With transition-state theory on r2SCAN+rVV10, we obtain for the reaction O-[C3H9Si]* + Ru(EtCp)(NC4H4) → O-Ru(NC4H4)* + [C3H9Si]EtCp (Ru(EtCp)(NC4H4) = (ethylcyclopentadienyl)(pyrrolyl)ruthenium) at a full inhibitor layer of (dimethylamino)trimethylsilane (bound by SiMe3(NMe2) + H* → SiC3H9* + C2H7N; 2.8 per nm²) on amorphous SiO2 film surface with an areal OH density of 4.1/nm² (1.45 nm² cell, gas at 10 Pa) (remark: not checked against measurements; from a constrained structure, not a true saddle; one patch of a glass that a learned potential made; the slab has a lower form; with estimated vibrations) a log10 of the prefactor of the reaction from the adsorbed state in s⁻¹ (250 °C) of 12.1 and a log10 of the rate constant of the reaction from the adsorbed state in s⁻¹ (250 °C) of -31.3.

With r2SCAN+rVV10, we obtain for the reaction MoO2Cl2 → MoO2Cl* + Cl* on bare β-Mo2N(001) (1.44 nm² cell) (remark: its electronic state is in doubt; r2SCAN+rVV10's magnetism here may be an artefact; the slab has a lower form) a Bader charge of the reacting Cl atom at the transition state of -0.65 e.

Calculations on (1-ethyl-1,4-cyclohexadiene)(ethylbenzene)ruthenium adsorbed on a full inhibitor layer of 3-hexyne (bound by hexyne → C6H9* + ½ H2; 2.7 per nm²), less one molecule per cell, on pristine Cu(111) (1.48 nm² cell) with r2SCAN+rVV10 yield a shortest distance from the molecule's H to the surface's Cu of 2.58 Å, a height of the precursor's Ru above the undisturbed layer's top heavy atom of 1.8 Å and a net Bader charge of the adsorbed molecule of -0.02 e.

With transition-state theory on optB88-vdW//r2SCAN+rVV10, we obtain for the reaction LaCp3 → C15H14La* + H* (by C-H scission, on the surface's metal atoms; LaCp3 = tris(cyclopentadienyl)lanthanum) at a full inhibitor layer of butanethiol (bound by BuSH → C4H9S* + ½ H2; 5.6 per nm²), less one molecule per cell, on bare TiN(100) slab (1.78 nm² cell, gas at 10 Pa) (remark: not checked against measurements; from a constrained structure, not a true saddle; the final products' energy is unknown; the inhibitors move aside, over an unknown barrier; the reference layer relaxed to a lower form; with estimated vibrations) a log10 of the net rate per site in s⁻¹, ignoring competing reactions (150 °C) of -29.2, a log10 of the net rate per site in s⁻¹, ignoring competing reactions (250 °C) of -23.7 and a log10 of the net rate per site in s⁻¹, ignoring competing reactions (350 °C) of -20.1.

Calculations on the reaction TaCl5 → TaCl4* + Cl* at a full inhibitor layer of butanethiol (bound by BuSH → C4H9S* + ½ H2; 6.1 per nm²), less one molecule per cell, on pristine W(110) (1.48 nm² cell) with rev-vdW-DF2//r2SCAN+rVV10 (remark: not checked against measurements; the inhibitors move aside, over an unknown barrier; the reference layer relaxed to a lower form) yield a reaction energy (from the separated reactants to the adsorbed products) of -0.84 eV.

Calculations on HfCl4 adsorbed on a full inhibitor layer of methanethiol (bound by MeSH + OH* → CH3S* + H2O; 3.3 per nm²) on amorphous HfO2 film surface with an areal OH density of 6.7/nm² (1.19 nm² cell) with r2SCAN+rVV10 (remark: not checked against measurements; includes a rearrangement of the surface; one patch of a glass that a learned potential made) yield a molecular adsorption energy (negative if bound) of -1.56 eV.

With ωB97M-V//r2SCAN+rVV10, we obtain for the reaction Ru(chd)(CO)2* + H2 → Ru(chd)(CO)2(H2) (which leaves the surface) on β-Si3N4(0001) with 6.0 OH and 6.0 NH per nm², carrying the product of Ru(chd)(CO)3 → Ru(chd)(CO)2* + CO (1.50 nm² cell) (remark: not checked against measurements; the reference surface relaxed to a lower form; the slab has a lower form) an activation barrier (from the adsorbed state) of 0.43 eV, a transition-state energy (relative to the separated reactants) of 0.33 eV, a reaction energy (from the separated reactants to the adsorbed products) of -0.36 eV, a reaction energy (from the separated reactants to the separated products) of 0.27 eV and a desorption energy of the gaseous product of 0.62 eV.

Calculations on the reaction Ge-H* + B2H6 → Ge-B2H5* + H2 on H-terminated Si0.5Ge0.5(100)-(2×1) (one H per dimer atom) (1.22 nm² cell) with ωB97M-V//r2SCAN+rVV10 (remark: not checked against measurements; one random arrangement of the alloy; other bonds change too) yield a reaction energy (from the separated reactants to the adsorbed products) of -0.02 eV, a reaction energy (from the separated reactants to the separated products) of 0.04 eV and a desorption energy of the gaseous product of 0.06 eV.

Calculations on HfCl4 adsorbed on a full inhibitor layer of aniline (bound by aniline → C6H6N* + H*; 1.7 per nm²) on bare RuO2(110) slab (1.18 nm² cell) with transition-state theory on rev-vdW-DF2//r2SCAN+rVV10 (remark: not checked against measurements; its electronic state is in doubt; r2SCAN+rVV10's magnetism here may be an artefact; with estimated vibrations) yield a Arrhenius activation energy of molecular desorption (250 °C) of 2.48 eV, a log10 of the rate constant of molecular desorption in s⁻¹ (150 °C) of -11.3, a log10 of the rate constant of molecular desorption in s⁻¹ (250 °C) of -5.6 and a log10 of the rate constant of molecular desorption in s⁻¹ (350 °C) of -1.8.

With r2SCAN+rVV10, we obtain for the reaction Hacac → C5H8O2* (in which its C bonds to the surface's N; Hacac = acetylacetone (enol)) on distorted cubic TaN(100), bare (1.54 nm² cell) (remark: a structure isn't fully relaxed; the ideal slab's distortion is peculiar to this cell) a length of the new C-N bond in the product of 1.48 Å.

Calculations on the reaction C2H5S* → C2H5* + S* at a full inhibitor layer of diethyl sulfide (bound by Et2S → C2H5S* + C2H5*; 2.6 per nm²) on pristine Mo(110) (1.54 nm² cell) with transition-state theory on r2SCAN+rVV10 (remark: this method missed its lab check on layers' densities and losses; other bonds change too; the products may lie far above their lowest places; the reference surface relaxed to a lower form; with estimated vibrations) yield a log10 of the reverse rate constant in s⁻¹ (250 °C) of 2.7.

With r2SCAN+rVV10, we obtain for the reaction PH2(tBu) → PH2* + tBu* (PH2(tBu) = (tert-butyl)phosphine) on clean p(2×2)-reconstructed Ge(100) surface with asymmetric dimers (1.28 nm² cell) (remark: not checked against measurements) a reaction energy (from the separated reactants to the adsorbed products) of -1.69 eV.